amorphous InGaZnO4 (cooled at 270 K/ps), H on metal at an O vacancy holding one H (charge +1) | LAK on r2SCAN geometries (remark: such values missed their lab check, which had only other elements; a learned potential made the glass; some sites include a lasting rearrangement of the glass) | size of the quadrupole coupling C_Q of ²H (mean over the 5 sites where it's bonded to 1 In and 1 Ga): 0.064 MHz | size of the quadrupole coupling C_Q of ²H (mean over the 3 sites where it's bonded to 1 In and 1 Zn): 0.064 MHz